{"formula": "C occupying an interstitial site under the Si-terminated (011) surface of MnP-structure RhSi", "case": "b<a<c axes, C at 1.3 atoms per nm², lowest-energy site in the 0–2.15 Å depth range", "xc": "rev-vdW-DF2", "height of C above the clean surface's top atoms [Å]": -0.97, "distance from C to the nearest Si [Å]": 1.85, "distance from C to the nearest Rh [Å]": 1.93, "Bader charge of C [e]": -1.89}